amorphous InGaZnO4, O atom (bonded to 1 In, 1 Ga and 1 Zn; 3.01 Å from the defect) at interstitial H (charge -1; as H on metal; nearest metals Ga at 1.7 Å, Zn at 1.7 Å, Zn at 2.8 Å, Ga at 3.1 Å and Zn at 3.2 Å) | LAK on r2SCAN geometries (remark: such values missed their lab check; a learned potential made the glass; usually not the lowest form at this charge) | ¹⁷O C_Q 4.66 MHz